Computed values

We ran r2SCAN on a free-standing (110) slab, 0.76 nm thick, of Cu (Fm-3m) (slab of 6 atomic layers, ordered O adlayer (5.5 atoms/nm²) on the top surface) (remark: not checked against measurements) and found that its energy of adsorption per oxygen atom from 1/2 O2, negative when bound, neglecting zero-point vibrations is -1.72 eV.